PtZnF4 (I-4) by DFT-PBEsol (remark: doubtful: the cell is unstable against strain in DFT) → elastic constant C11 10.70 GPa, elastic constant C12 113.7 GPa, elastic constant C13 22.06 GPa, elastic constant C33 18.49 GPa, elastic constant C44 6.97 GPa
palladium dioxide (PdO2) (Pa-3) by SevenNet-l3i5 (machine-learned potential) (remark: doubtful: the cell is unstable against strain in DFT) → elastic constant C11 -77.86 GPa, elastic constant C12 240.5 GPa, elastic constant C44 25.30 GPa
MoPtTe4 (molybdenum platinum telluride) (P-3m1) by rVV10 (remark: doubtful: the cell is unstable against strain in DFT) → elastic constant C11 30.64 GPa, elastic constant C12 -29.14 GPa, elastic constant C13 29.68 GPa, elastic constant C33 45.65 GPa, elastic constant C44 23.48 GPa
Ce2Rh intermetallic (R-3m) by SevenNet-0 (machine-learned potential) (remark: doubtful: it relaxed to a cell whose proportions differ from the given one's by over 8%) → elastic constant C11 28.89 GPa, elastic constant C12 20.26 GPa, elastic constant C13 24.47 GPa, elastic constant C33 39.99 GPa, elastic constant C44 8.18 GPa
SrTiIrIn intermetallic (F-43m) by DFT-r2SCAN (remark: doubtful: the cell is unstable against strain in DFT) → elastic constant C11 146.7 GPa, elastic constant C12 88.07 GPa, elastic constant C44 -17.26 GPa
ScPt2Si2 (scandium platinum silicide) (I4/mmm) by DFT-PBEsol (remark: doubtful: the cell is unstable against strain in DFT) → elastic constant C11 147.0 GPa, elastic constant C12 172.3 GPa, elastic constant C13 164.0 GPa, elastic constant C33 288.3 GPa, elastic constant C44 53.45 GPa
Pd4Zn2AgSn intermetallic (P4/mmm) by PET-OMAD-S (machine-learned potential) → elastic constant C11 229.6 GPa, elastic constant C12 72.83 GPa, elastic constant C13 130.8 GPa, elastic constant C33 186.4 GPa, elastic constant C44 52.21 GPa
ScAgIn2 intermetallic (Fm-3m) by SevenNet-l3i5 (machine-learned potential) → elastic constant C11 68.12 GPa, elastic constant C12 74.49 GPa, elastic constant C44 1.12 GPa
ZrVGe (zirconium vanadium germanide) (P4/nmm) by PET-OMAD-S (machine-learned potential) → elastic constant C11 164.6 GPa, elastic constant C12 167.7 GPa, elastic constant C13 83.42 GPa, elastic constant C33 275.0 GPa, elastic constant C44 80.26 GPa
LiLaS2 (lithium lanthanum sulfide) (R3m) by PET-MAD-S 1.6 (machine-learned potential) (remark: doubtful: the cell is unstable against strain in DFT) → elastic constant C11 77.35 GPa, elastic constant C12 21.89 GPa, elastic constant C13 3.91 GPa, elastic constant C33 64.06 GPa, elastic constant C44 -51.44 GPa
Na2ZnO2 (sodium zinc oxide) (I4/mmm) by SevenNet-0 (machine-learned potential) → elastic constant C11 59.80 GPa, elastic constant C12 17.74 GPa, elastic constant C13 20.58 GPa, elastic constant C33 143.9 GPa, elastic constant C44 -1.40 GPa
MgAuAs (P63mc) by PET-OMAD-S (machine-learned potential) → elastic constant C11 101.6 GPa, elastic constant C12 108.6 GPa, elastic constant C13 46.48 GPa, elastic constant C33 116.0 GPa, elastic constant C44 23.43 GPa
SrRh2Sb2 (strontium rhodium antimonide) (P3221) by PET-MAD-S 1.6 (machine-learned potential) → elastic constant C11 84.06 GPa, elastic constant C12 78.25 GPa, elastic constant C13 59.71 GPa, elastic constant C33 105.9 GPa, elastic constant C44 8.86 GPa
ZnIn2 (I4/mcm) by PET-OMat-S (machine-learned potential) → elastic constant C11 43.74 GPa, elastic constant C12 29.52 GPa, elastic constant C13 35.16 GPa, elastic constant C33 61.29 GPa, elastic constant C44 4.62 GPa
CuPtAgAl intermetallic (F-43m) by SevenNet-l3i5 (machine-learned potential) (remark: doubtful: the cell is unstable against strain in DFT) → elastic constant C11 121.1 GPa, elastic constant C12 155.0 GPa, elastic constant C44 24.46 GPa
TaRu2Al intermetallic (I-4m2) by DFT-HSE06 (remark: doubtful: the cell is unstable against strain in DFT) → elastic constant C11 261.8 GPa, elastic constant C12 344.4 GPa, elastic constant C13 161.2 GPa, elastic constant C33 392.8 GPa, elastic constant C44 92.65 GPa
Cu2TiF6 (copper titanium fluoride) (P-31m) by PET-MAD-S 1.6+D3(BJ) (machine-learned potential) (remark: doubtful: the cell is unstable against strain in DFT) → elastic constant C11 94.53 GPa, elastic constant C12 91.93 GPa, elastic constant C13 90.63 GPa, elastic constant C33 129.3 GPa, elastic constant C44 -28.16 GPa
Na2SrOsO6 (sodium strontium osmium oxide) (Fm-3m) by MACE-MPA-0 (machine-learned potential) → elastic constant C11 161.6 GPa, elastic constant C12 23.63 GPa, elastic constant C44 -1165 GPa
Mg2Nb2Zr (I4/mmm) by PET-OMAD-S (machine-learned potential) → elastic constant C11 165.7 GPa, elastic constant C12 41.22 GPa, elastic constant C13 49.42 GPa, elastic constant C33 125.0 GPa, elastic constant C44 39.94 GPa
Cu3Te2 (R32) by PET-OMat-S (machine-learned potential) → elastic constant C11 116.5 GPa, elastic constant C12 54.37 GPa, elastic constant C13 48.27 GPa, elastic constant C33 75.34 GPa, elastic constant C44 -2.23 GPa
Ti2Nb2Ru intermetallic (I4/mmm) by PET-OMat-S (machine-learned potential) → elastic constant C11 226.1 GPa, elastic constant C12 126.7 GPa, elastic constant C13 133.2 GPa, elastic constant C33 231.2 GPa, elastic constant C44 -10.26 GPa
Sc3LuO6 (P3m1) by MACE-MPA-0 (machine-learned potential) → elastic constant C11 277.7 GPa, elastic constant C12 147.9 GPa, elastic constant C13 112.2 GPa, elastic constant C33 198.1 GPa, elastic constant C44 91.54 GPa
InB2P3 (P3m1) by HISS (remark: doubtful: the cell is unstable against strain in DFT) → elastic constant C11 232.7 GPa, elastic constant C12 74.04 GPa, elastic constant C13 2.33 GPa, elastic constant C33 35.48 GPa, elastic constant C44 -13.58 GPa
BaMn2PAs (I4mm) by DFT-r2SCAN (remark: doubtful) → elastic constant C11 -85.25 GPa, elastic constant C12 -155.8 GPa, elastic constant C13 -56.42 GPa, elastic constant C33 79.03 GPa, elastic constant C44 45.24 GPa